Simulation summary

bare Cu(111) surface, ordered monolayer of C6H6O (R-OH → RO* + ½ H2, R = phenyl), grafting density 3.64 molecules/nm², 1 per simulation cell
functional: BEEF-vdW on rev-vdW-DF2 geometries
remark: this kind of calculation missed its lab check; such changes were mostly too negative
Φ_coated − Φ_uncoated: -0.38 eV